DFT results

Calculations on an O atom (bonded to 1 Ga and 3 Zn; 2.31 Å from the defect) at an O vacancy (charge +2; the missing O was bonded to 1 In, 1 Ga and 2 Zn; nearest metals Zn at 2.1 Å, Zn at 2.2 Å, Ga at 2.2 Å, In at 2.3 Å and Ga at 2.9 Å) in amorphous InGaZnO4 (cooled at 3 K/ps) with r2SCAN (remark: not checked against measurements; a learned potential made the glass; without the cell's charged background, about 0.2 eV higher per unit of positive charge; with the core hole its sign may differ) yield an O 1s BE shift (initial state only) vs. mean O BE of the defect-free film of 0.94 eV and a change in the atom's initial-state O 1s binding energy on introducing the defect of 0.67 eV.
With r2SCAN, we obtain for an O atom (bonded to 2 In, 1 Ga and 1 Zn; 3.28 Å from the defect) at interstitial H (charge -1; as a hydroxyl; nearest metals Zn at 2.5 Å, Zn at 2.6 Å, In at 2.6 Å, In at 2.8 Å and Ga at 2.8 Å) in amorphous In-Ga-Zn oxide (In:Ga:Zn = 2:1:1) (remark: not checked against measurements; a learned potential made the glass; metals trap two of the electrons, and in HSE06 such forms are almost never as stable as charge +1; includes a lasting rearrangement of the glass; without the cell's charged background, about 0.2 eV higher per unit of positive charge; with the core hole its sign may differ) an O 1s BE shift (initial state only) vs. mean O BE of the defect-free film of 0.41 eV and a change in the atom's initial-state O 1s binding energy on introducing the defect of 0.36 eV.
Calculations on an O atom (bonded to 3 In and 1 Zn; 3.03 Å from the defect) at an O vacancy holding one H (charge +1; as H on metal; the missing O was bonded to 2 In and 1 Ga; nearest metals In at 2.0 Å, In at 2.4 Å, Ga at 2.4 Å, Ga at 3.2 Å and Zn at 3.5 Å) in In-Ga-Zn oxide (amorphous, 3:1:2 metal atomic ratio) with r2SCAN (remark: not checked against measurements; a learned potential made the glass; without the cell's charged background, about 0.2 eV higher per unit of positive charge; with the core hole its sign may differ) yield an O 1s BE shift (initial state only) vs. mean O BE of the defect-free film of 0.37 eV and a change in the atom's initial-state O 1s binding energy on introducing the defect of 0.09 eV.